Simulation summary

Task: estimate the GGA-PBE result for BaSrNb2O6 (P4/mmm).
Answer: lattice constant a 5.789 Å, cell parameter along the c axis 4.084 Å, mass density 6.147 g cm⁻³ and ⟨d_NN⟩ 2.212 Å